Calculated properties

Within rev-vdW-DF2 on r2SCAN+rVV10 geometries, one N2 molecule on free-standing graphene with a divacancy whose 4 rim atoms are replaced by N (remark: r2SCAN+rVV10 missed its lab check on the few such cases measured) is found to have an adsorption energy E_ads in the physisorbed state (negative when bound) of -0.160 eV.

Within ωB97M-V//r2SCAN+rVV10, the reaction P2(g) → P2* (adsorption of a growth species) on adsorbate-free InP(111)A in its (2×2) phase (surface supercell of 1.80 nm²) (remark: not checked against measurements) is found to have an E_ads (negative for exothermic adsorption) of -0.75 eV.